Computed values

Within r²SCAN, HfCoAl5 in #123 is found to have a calculated band gap Eg of 0.00 eV.